DFT results

r2SCAN run on ScHfV2P2 [I4mm] finished: lowest optical-branch frequency at the BZ center (negative for an imaginary mode) = 149.2 cm^-1